Calculated properties

crystal & symmetry & functional & atomic volume [Å^3/atom] \\
\hline
BaSrI4 & P2/m & HSEsol & 49.6 \\